Calculated properties

HSE06 hybrid DFT gives CuAu-ordered Ga2SbAs (P-4m2) a calculated smallest direct gap of 0.683 eV. As measured, GaAs0.5Sb0.5 (alloy, F-43m) has a band gap of 0.81 eV.
MACE-MPA-0+D3(BJ) (machine-learned potential) gives ordered WS1.5Te0.5 (Imm2) (biaxially strained by +0.8% in the (010) plane) an energy relative to the unstrained cell of 1.709 meV/atom and a mean in-plane stress, positive in tension of 1.732 GPa.
revPBE predicts that TaRuO4 (P21/c) (remark: doubtful) has a density of states within about 0.4 eV of the Fermi level of 0.485 states/eV per atom and a spin polarisation near the Fermi level of -62.08 %.
PET-MAD-S 1.6 (machine-learned potential) gives BaSb2 (P21/m) (-2.4% uniaxial strain along [001]) (remark: doubtful: it relaxed to a cell whose proportions differ from the given one's by over 8%) a volume of 35.8 Å³/atom.
MACE-MPA-0 (machine-learned potential) gives B2NP (P-6m2) (remark: doubtful: it includes the strain energy of another functional's geometry) a formation energy of 0.07 eV/atom.
PBE+U predicts that LaCo4Ni3O12 (Im-3) has a net magnetic moment of 0.55 μB/atom.
DFT-LDA predicts that Cs2PbSnI6 (Pmc21) has an elastic Debye temperature of 118.6 K.
r2SCAN meta-GGA predicts that Ga5N2P2As (R3m) (+2% uniaxial deformation along [0001]) has a density of states within about 0.2 eV of the Fermi level of 0.060 states/eV per atom.
HSE06 hybrid DFT gives 2H-CuAlO2 (P63/mmc) a calculated smallest direct gap of 4.013 eV.
SevenNet-0 (machine-learned potential) predicts that ordered In0.5Ga0.5Sb (P3m1) (biaxially strained by -1% in the (0001) plane) has a volume of 32.9 Å³/atom.
DFT (PBEsol) predicts that ordered Sc0.875Al0.125N (C2/m) has a shortest distance from N to its first shell of neighbours of 2.140 Å and a longest distance from N to its first shell of neighbours of 2.279 Å.
r2SCAN meta-GGA predicts that HfTa4C5 (Immm) (-0.5% uniaxial strain along [001]) has a density of states within about 0.2 eV of the Fermi level of 0.248 states/eV per atom, an energy relative to the unstrained cell of 0.467 meV/atom and a uniaxial stress, positive in tension of -2.650 GPa.
DFT (PBE) gives WMnZnAl9 (P-6m2) a density of states within about 0.4 eV of the Fermi level of 0.442 states/eV per atom, a spin polarisation near the Fermi level of -11.73 % and a largest spin moment on one atom of 1.599 μB.
DFT (PBE) gives Ba2MgIrO6 (Fm-3m) (remark: not the ground state) a density of states within about 0.2 eV of the Fermi level of 0.334 states/eV per atom, a spin polarisation near the Fermi level of 21.94 % and a largest spin moment on one atom of 1.307 μB.
HSE06@PBE gives In2Ga6Te3Se5 (P3m1) (+3.6% shear, axes [1-100] and [0001]) a calculated band gap of 1.05 eV.
DFT (PBEsol) gives Al2GaPAs2 (Imm2) a volume of 22.0 Å³/atom.